DFT results

Formula  Case  Method  Bader charge of the reacting F at the TS [e]
hydroxylated bixbyite Y2O3(111), with 3.1 bridging OH per nm²  etch step *Y + *OH + HF(g) + H2O(g) → *Y-F + H2O(g) + H2O(g) (HF turning OH into H2O, with H2O as the proton's relay), lateral cell area of 1.94 nm²  r2SCAN+rVV10  -0.80